First-principles data

ethenetetracarbonitrile (space group P2₁/c) by r2SCAN+D4 => volume 15.2 Å³ per atom
CaMgF4 (space group P2/c) by r2SCAN => density 3.16 g/cm³, energy above competing phases 35 meV/atom, cohesive energy 5.22 eV/atom
ScPd2Si2 (space group I4/mmm), (112) surface by r2SCAN => work function 4.61 eV
Fe5NiB2 (space group I4/mcm) by r2SCAN => net moment 1.64 μB per atom
silver bismuth ditelluride (space group R3̄m) by r2SCAN+rVV10 => energy of formation -0.18 eV per atom
Ba5Y8Mn4O21 (space group I4/m) by r2SCAN => bulk modulus 125 GPa
ThNi₅P₂ (121) surface (space group Immm), NSP calculation by PBEsol => work function 4.23 eV
MnIrO₄ (010) surface (space group Cmmm) by r2SCAN => work function 6.52 eV